compound	case	functional	remark	result
aqueous wet-etch step in which two HF together break the Ga-O bond of the Ga2O3 model Ga(OH)2(H2O)-OGa(OH)2(H2O)	3 more waters included explicitly, 1 mol dm⁻³ etchant with its components already associated, metal first takes up the new ligand	ωB97M-V/SMD//B3LYP-D4	this method missed its lab check; the metal has fewer neighbors than in many solids, so may react far more easily than its film; the metal may hold too few waters; ωB97M-V's barriers on metals are below measured ones; forms with a further bridge, which can be much lower, were left out	maximum Gibbs energy rise from the reactants or any minimum to a later transition state at 25 °C 48.4 kJ mol⁻¹; log10 of the reaction rate per bond in 1/s from the Eyring equation at 25 °C with the preassociated etchant complex at 1 M 4.3
aqueous-phase hydrolysis of the Al-O linkage by H3O⁺ in the Al(OH)2(H2O)-OAl(OH)2(H2O) cluster representing Al2O3	1 M etchant, +3 explicit H2O, hydrolytic cleavage	r2SCAN-D4/SMD//B3LYP-D4	this method missed its lab check; the metal has fewer neighbors than in many solids, so may react far more easily than its film; the metal may hold too few waters; ωB97M-V's barriers on metals are below measured ones; forms with a further bridge, which can be much lower, were left out	maximum Gibbs energy rise from the reactants or any minimum to a later transition state at 25 °C 47.7 kJ mol⁻¹; per-bond log10 TST rate (rate in s⁻¹) for 1 M etchant at T = 25 °C 4.4